DFT results

Compound	Symmetry	System	Theory	Remark	Result
Al(CH3)2ClF on Al-terminated RuAl(100)	-	-	rev-vdW-DF2	-	net Bader charge on the adsorbate -1.01 e; work function change on adsorption (one adsorbate per 1.07 nm²) 0.46 eV; highest harmonic wavenumber of the adsorbate 3002 cm-1
CH3OH on F-precovered Ir(111) (13.6 F/nm²)	-	periodic surface cell of 1.03 square nanometres	optB88-vdW//rev-vdW-DF2	the same calculation in rev-vdW-DF2 missed its lab check on clean surfaces	adsorption energy (negative if bound) -2.05 eV; change in adsorption energy from the clean surface (positive if weaker) -1.32 eV
zinc-blende GaAs	F-43m	Na migration by the interstitial mechanism, path: the lowest for long-range travel, charge +1	PBEsol	-	migration barrier 0.94 eV
splitting of CH3C(C)CHC(C)CH2* into co-products CH3C(C)CH* and CH2CC* on the (10-15) face of ruthenium	-	-	harmonic transition-state theory on RPBE//rev-vdW-DF2	-	log10 of the forward rate constant in s⁻¹ (200 °C) 2.5; log10 of the forward rate constant in s⁻¹ (300 °C) 4.5; log10 of the forward rate constant in s⁻¹ (400 °C) 5.9; log10 of the backward rate constant in s⁻¹ (300 °C, per site at unit coverages) 3.4
Al(NMe2)3 adsorbed on bare W(110)	-	molecular adsorption, coverage 0.88 nm⁻²	vdW-DF2	the same calculation in r2SCAN+rVV10 missed its lab check; counts from the monomer, though the vapour can be largely dimers	adsorption energy (negative if bound) -1.95 eV
AlCo	Pm-3m	freestanding 0.8 nm (110) film, thickness: 4 atomic layers, adsorbate: H (ordered, top side only), coverage: 8.9 atoms/nm²	RPBE on rescaled PBEsol geometries	not checked against measurements	adsorption energy per H atom (against ½ H2, negative if bound, without zero-point energy) -0.54 eV
second intermediate in the aqueous cleavage of the Si-O bond of Si(OH)2F-OSiH3 (a cluster model of SiO2) by HF with H3O⁺	-	3 further explicit waters, etchant at 1 mol/L, its parts already together, associative path; at this point: adduct	ωB97M-V/SMD//B3LYP-D4	-	Si-O Wiberg bond order (bond to the leaving group) 0.40; intrinsic atomic orbital charge on the central Si 1.99 e; intrinsic atomic orbital charge on the leaving O -0.85 e
ALD surface step IrH* + H* → Ir* + H2* on the Al/Ir-terminated IrAl(110) slab	-	-	harmonic transition-state theory on rev-vdW-DF2	this method missed its lab check on barriers; no saddle was found on the path	log10 of the forward rate constant in s⁻¹ (200 °C, per site at unit coverages) 3.9; log10 of the forward rate constant in s⁻¹ (300 °C, per site at unit coverages) 6.1; log10 of the forward rate constant in s⁻¹ (400 °C, per site at unit coverages) 7.6; log10 of the backward rate constant in s⁻¹ (300 °C, per site at unit coverages) 13.1
RP Sr2TiO4	-	(001) film clamped to the lattice of SrMoO3, space group Fmm2, the ideal Ruddlesden-Popper cell's axes a ≤ b	LDA	not checked against measurements; functionals disagree on how polar it is; the cell is polar, so this may be a frozen ferroelectric's response; its symmetry isn't settled	ionic polarization from formal charges 3.0 μC/cm²
hydroxylated monoclinic ZrO2 (-111) surface with a bridging OH density of 4.5 nm⁻²	-	reaction C2H3O2* + H2O → AcOH + OH* at a full inhibitor layer of acetic acid (bound by AcOH + OH* → C2H3O2* + H2O; 4.5 per nm²), 1.33 nm² periodic slab model	rev-vdW-DF2//r²SCAN+rVV10	r2SCAN+rVV10 missed its lab check on layers' densities and losses	reaction energy (from the separated reactants to the adsorbed products) 0.17 eV; reaction energy (from the separated reactants to the separated products) 1.02 eV; desorption energy of the gaseous product 0.86 eV
β-Si3N4(0001) with respective NH2 and NH surface densities of 6.0 and 6.0 nm⁻²	-	reaction N-SiH3* + NH2 → N-SiH2* + NH3 (hydrogen abstraction by a radical; following N-H* + SiH3(NiPr2) → N-SiH3* + HNiPr2; the grafted Si is bonded to one NH of the surface), computational cell spanning 1.50 nm^2	transition-state theory on rev-vdW-DF2//r²SCAN+rVV10	not checked against measurements	log10 of the rate of crossing the barrier in s⁻¹ (from the gas at 1 Torr, per free site, 300 °C) 5.0; log10 of the rate of crossing the barrier in s⁻¹ (from the gas at 1 Torr, per free site, 400 °C) 4.8
gas-phase dissociation HNMe2 → NMe2 + H	-	parent molecule: dimethylamine	PBE0-D3(BJ)//ωB97X-D3(BJ)	not checked against measurements	bond dissociation energy at 0 K 3.78 eV
Mn at the Σ5 (210)[001] symmetric tilt grain boundary of Cu (fcc)	-	taking the place of copper atoms, 3.5 solute atoms per square nanometre	PBEsol + Landauer transport	the same calculation in r2SCAN missed its lab check on pure metals' clean boundaries; what a magnetic solute adds depends strongly on the functional; may not be converged	specific resistance of one spin channel alone (spin up) 0.344 fΩ m²; specific resistance of one spin channel alone (spin down) 0.803 fΩ m²
fragmentation of adsorbed SiH3SiH2SiH2 into SiH3SiH2 and SiH2 adspecies on Si-terminated TiSi2(111), Strukturbericht C54	-	-	harmonic transition-state theory on rev-vdW-DF2	this method missed its lab check on barriers	log10 of the forward rate constant in s⁻¹ (200 °C) 8.2; log10 of the forward rate constant in s⁻¹ (300 °C) 9.1; log10 of the forward rate constant in s⁻¹ (400 °C) 9.7; log10 of the backward rate constant in s⁻¹ (300 °C, per site at unit coverages) 7.8
amorphous InGaZnO4 quenched at 270 K/ps	-	O atom (bonded to 3 Ga; 2.22 Å from the defect) at an O vacancy holding one H (charge -1; as H on metal; the missing O was bonded to 2 In and 2 Ga; nearest metals Ga at 1.8 Å, Ga at 2.3 Å, In at 2.5 Å, Zn at 3.4 Å and In at 3.5 Å)	r2SCAN	such values missed their lab check; a learned potential made the glass; the structure isn't a minimum in HSE06; it may ionize in a larger cell; metals trap two of the electrons, and in HSE06 such forms are almost never as stable as charge +1; includes a lasting rearrangement of the glass	quadrupole coupling C_Q of ¹⁷O 5.15 MHz; field-gradient asymmetry η 0.70
aqueous half-reaction [RuF(OH)4(H2O)]⁻ + H⁺ + e⁻ ⇌ [RuF(OH)3(H2O)2]⁻	-	-	LC-ωPBE-D3(BJ)/SMD//B3LYP-D4 with no outer waters	the same calculation in ωB97M-V/SMD missed its lab check; the method's mean absolute error on like measurements is 0.44 V	standard reduction potential vs SHE 0.38 V